First-principles data

Formula, Symmetry, Case, Functional, Remark, CBM depth below vacuum [eV]
NiPSe3, R-3, "nanosheet, 2-layer-thick film", TM, not the ground state, 4.82
magnesium zinc selenide (MgZn2Se3), I-4m2, "(100) surface plane, 8.1 Å thick film", r²SCAN+D3(BJ), -, 3.46
As4Ga4InN (010), Cm, 5.9 Å thick film, HISS+SOC, -, 4.32
ZrTaN3, Pnma, "(100) surface, 11.4 Å film", r²SCAN+D3(BJ)-ATM, -, 5.09
Ag2HgI2S (100), Cmc21, 20.3 Å thick film, DFT (LDA), -, 4.59
manganese tantalum oxide (Mn2Ta2O7), C2/m, "(110) surface plane, 10.5 Å thick film", HSE12s, not the ground state, 2.97
AsI6MnTl (11-20), P312, 11.0 Å thick film, hybrid DFT (HSE06), -, 3.94
Eu2IP (11-20), R-3m, 6.4 Å thick film, hybrid DFT (HSE06), doubtful, 2.42
cesium vanadium chloride (CsVCl6), C2/m, "(010) surface plane, 10.3 Å thick film", hybrid DFT (HSE06), -, 6.05
platinum telluride (PtTe), P42/mmc, "(101) surface plane, 13.6 Å thick film", HISS+SOC, -, 4.59
Cd4S3Se, Pmn21, "(010) surface, 14.4 Å film", hybrid DFT (HSE06), -, 4.24
HgInPSe (11-20), R3m, 12.6 Å thick film, WC, -, 4.37
BaClNSr (11-20), R3m, 11.8 Å thick film, hybrid DFT (HSE06), -, 1.14
scandium indium aluminum nitride (ScIn3AlN5), Imm2, "(100) surface plane, 6.9 Å thick film", DFT (LDA), -, 4.45
AgZnInSe3, Cm, "(010) surface, 4.1 Å film", optB88-vdW, -, 4.18
LaZnPO, P4/nmm, "(100) surface, 12.0 Å film", DFT (r2SCAN), -, 2.53
Na-Sr-Bi compound NaSrBi, -, "(10-10) thin film, roughly 7 angstroms thick, using the ordered phase's crystallographic axes, outermost strontium atoms replaced by barium", EV93, -, 2.11
Ag2CdP2S6, C2/c, "nanosheet, 2-layer-thick film", r²SCAN+D3(BJ), -, 4.06
Al3As3InSb (11-20), R3m, 8.4 Å thick film, DFT (r2SCAN), -, 4.01
SSeW, Pnma, "nanosheet, 2-layer-thick film", rev-vdW-DF2, -, 3.87
AsCuF5, C2/c, "nanosheet, 2-layer-thick film", r²SCAN+D4, not the ground state, 6.92
anticotunnite Li2O (010), -, 9.3 Å thick film, hybrid DFT (HSE06), -, 0.91
mercury zinc telluride (HgZn2Te3), P3m1, "(11-20) surface plane, 6.6 Å thick film", DFT (PBEsol), -, 3.74
AtBrMg, C2/m, "nanosheet, 1L", optPBE-vdW, -, 2.95